Computed values

With one-shot HSE06 on r2SCAN+rVV10 orbitals and geometries, we obtain for a free-standing (100) slab of polar orthorhombic (Pca21) HfO₂ with 6 cation layers (polar axis c, 1×2 cell, bare, doped with 2 N for O and 1 O vacancy per 51 Å² cell, dopants in the middle layers) (remark: not checked against measurements; the doped film is only metastable) a nitrogen incorporation energy with uptake of NH₃ and release of H₂O of 3.148 eV per N.
With r2SCAN on r2SCAN+rVV10 geometries, we obtain for an m-Hf₀.₅Zr₀.₅O₂ (1̄11) slab in vacuum (P21/c, 6 cation layers) (Hf and Zr in alternate planes, bare, doped with 2 N for O and 1 O vacancy per 44 Å² cell, dopants in the middle layers) (remark: not checked against measurements) a nitrogen incorporation energy with uptake of NH₃ and release of H₂O of 3.241 eV per N and an absolute change on doping in the vacuum-level difference between the two faces of 0.28 eV.